Simulation summary

Formula, Space group, Case, Theory, Remark, Result, measured
C2H7ClN4O5, "P2_1/c, #14", 4 GPa, r²SCAN+D3(BJ), -, theoretical band gap 5.34 eV, -
intermetallic Ni2CuGa, "P4/mmm, #123", -, DFT (PBEsol), -, formation energy from the elements -0.31 eV/atom, -
Ga7AlSe5S3, P3m1, +2.25% shear strain between [1-100] and [11-20], rev-vdW-DF2, -, theoretical minimum direct energy gap 1.026 eV, -
BiN2F5, Immm, "+3% biaxial strain in the (100) plane, other dimensions held", rev-vdW-DF2, -, theoretical minimum direct energy gap 2.172 eV, -
intermetallic Co2Fe3Ni2, "R3m, #160", -, DFT (PBEsol), -, DOS within ~0.2 eV of EF 1.403 states/eV per atom; DOS spin polarization near EF -12.49 %; maximum local spin moment 2.304 μB, -
MnCoPt6Ni, Fmm2, -, r2SCAN meta-GGA, -, formation energy from the elements -0.29 eV/atom, -
BaMnP, P4/nmm, -, v2-sregTM, -, DOS within ~0.2 eV of EF 0.532 states/eV per atom; DOS spin polarization near EF -12.36 %; maximum local spin moment 1.689 μB, -
lithium ytterbium silver antimonide LiYbAg2Sb2, "P-3m1, #164", -, HSE06 hybrid DFT, -, DOS within ~0.2 eV of EF 0.325 states/eV per atom, -
Mn7Al2O6, C2/m, -, HSE06 hybrid DFT, -, DOS within ~0.4 eV of EF 0.155 states/eV per atom; DOS spin polarization near EF 47.69 %; maximum local spin moment 4.266 μB, -
GeLuO6Te, "P312, #149", -, MACE-MPA-0 (machine-learned potential), -, formation energy from the elements -2.07 eV/atom, -
intermetallic FeCoNi2, "Pmm2, #25", strained +0.75% in shear between [001] and [100], DFT (PBEsol), -, mean nearest-neighbour distance 2.444 angstrom; d_min(Co–first shell) 2.436 angstrom; maximum distance from Co to its first-shell neighbors 2.477 angstrom, -
Zr6RuRh, I4/mmm, -, r2SCAN meta-GGA, -, formation energy from the elements -0.37 eV/atom, -
BaLaZnNbO6, P1, -1% uniaxial strain along [001], HSE06+BSE, doubtful, lowest direct exciton binding energy 0.527 eV; lowest dipole-allowed exciton energy 4.365 eV; index of refraction at 589 nm (excitons included) 2.272, -
CoPt2In3, P-3m1, -, rVV10, -, DOS within ~0.2 eV of EF 0.556 states/eV per atom; DOS spin polarization near EF -34.64 %; maximum local spin moment 1.351 μB; magnetocrystalline anisotropy energy (positive for an easy axis) -0.018 meV atom⁻¹; magneto-crystalline anisotropy energy (MAE) per volume (positive values favour an easy axis) -0.159 MJ/m³; local orbital moment on the most magnetic species 0.080 μB, -
intermetallic WMoCo6, "P-6m2, #187", -, r2SCAN meta-GGA, -, DOS within ~0.2 eV of EF 0.615 states/eV per atom; DOS spin polarization near EF 17.89 %; maximum local spin moment 0.801 μB, -
L12 Fe3Pt, "Pm-3m, #221", "under biaxial strain of +1% in the (111) plane, other dimensions fixed", r2SCAN meta-GGA, -, mean Fermi velocity ⟨vF⟩ 2.989 10⁵ m/s; DOS spin polarization near EF -79.71 %; maximum local spin moment 3.080 μB; average in-plane stress (tensile positive) 2.736 GPa, "unstrained Fe3Pt (ordered fcc, Pm-3m): ordered moment 2.7 μB (for Fe)"